Task: estimate the HSE06 on r2SCAN geometries result for an O atom (bonded to 3 Ga; 3.52 Å from the defect) at interstitial H (charge +1; as a hydroxyl; nearest metals Ga at 2.5 Å, Ga at 2.6 Å, In at 2.7 Å, Ga at 2.7 Å and In at 2.9 Å) in amorphous In-Ga oxide (In:Ga = 1:2) (remark: such values missed their lab check; a learned potential made the glass; includes a lasting rearrangement of the glass).
Answer: quadrupole coupling C_Q of ¹⁷O 6.10 MHz

Task: estimate the HSE06 on r2SCAN geometries result for an O atom (bonded to 3 Ga; to 4 Ga without the defect; 2.60 Å from the defect) at an O vacancy (charge 0; the missing O was bonded to 3 Ga; nearest metals Ga at 1.7 Å, Ga at 1.9 Å, Ga at 3.1 Å, Ga at 3.2 Å and Ga at 3.7 Å) in Ga2O3 (amorphous) (remark: such values missed their lab check; a learned potential made the glass; includes a lasting rearrangement of the glass).
Answer: quadrupole coupling C_Q of ¹⁷O 6.65 MHz